First-principles data

We ran r2SCAN+rVV10 on monoclinic P21/c Hf0.75Zr0.25O2 with 6.25% cation-site Ca doping and 3.12% of O sites vacant for charge compensation (relaxed lattice parameters and positions (zero stress), one Hf23Zr7Ca2O62 SQS, no configurational averaging) and found that its one third of the trace of the static dielectric tensor at fixed strain is 17.4, its lowest principal static κ at fixed strain is 14.6, its intermediate principal value of the clamped static dielectric tensor is 18.3 and its largest principal static dielectric constant at fixed strain is 19.3.
We ran LDA on monoclinic (P21/c) ZrO2 with Al on 12.5% of the cation sites and compensating vacancies on 3.12% of the O sites, with the dopants clustered on neighbouring sites (fully relaxed Zr28Al4O62 supercell) and found that its one third of the trace of the static dielectric tensor at fixed strain is 18.3, its lowest principal static κ at fixed strain is 15.9, its intermediate principal value of the clamped static dielectric tensor is 18.3 and its largest principal static dielectric constant at fixed strain is 20.8.